First-principles data

vdW-DF2 run on BH₃ on Ru(0001) with every fcc hollow filled by H, non-dissociative adsorption, θ = 0.99 nm⁻² (remark: a bond of the surface opens) finished: shortest bond from adsorbate H to surface Ru = 1.82 Å
r2SCAN run on C in Fd-3m, Os on C's site, net spin 0 μB at charge 0 and 1 μB at charge -1 (remark: one charge would lose its carrier to a band) finished: ΔQ in the one-dimensional configuration coordinate diagram (0/-1) = 1.69 amu^½ Å, maximum atomic displacement between charge states 0 and -1 = 0.12 Å
RPBE//rev-vdW-DF2 run on dissociation of adsorbed CH₃CH₂CHC into adsorbed CH₃CHCHC and H on Rh(211) finished: energy barrier for the surface reaction from the adsorbed initial state = 0.28 eV
ωB97M-V//ωB97X-D3(BJ) run on gas-phase dissociative ionization e⁻ + MgEtCl → MgEt⁺ + Cl + 2 e⁻ (remark: not checked against measurements) finished: thermochemical reaction threshold ΔE(0 K) = 11.31 eV